Calculated properties

At the r2SCAN level, an O atom (bonded to 1 In, 1 Ga and 1 Zn; 3.59 Å from the defect) at an O vacancy (charge 0; the missing O was bonded to 2 Ga and 1 Zn; nearest metals Ga at 2.1 Å, Ga at 2.4 Å, Zn at 2.6 Å, In at 3.6 Å and In at 3.6 Å) in low-density non-crystalline InGaZnO4 (mass density 4.75 g/cm³) (remark: such values missed their lab check; a learned potential made the glass) shows a quadrupole coupling C_Q of ¹⁷O of 4.77 MHz and a field-gradient asymmetry η of 0.18.